Calculated properties

SnSSe, isolated sheet; DFT-PBEsol; ΔE_f -0.10 eV atom⁻¹